We ran r²SCAN+SOC on ordered In<sub>0.5</sub>Al<sub>0.5</sub>As<sub>0.5</sub>P<sub>0.25</sub>Sb<sub>0.25</sub> [#8] and found that its energy of mixing from In2Al2P3Sb and In2Al2As3Sb in the Cm structure is 1.453 meV/atom.